Simulation summary

- InSb2Se (P-1): MVS theoretical band gap 0.5 eV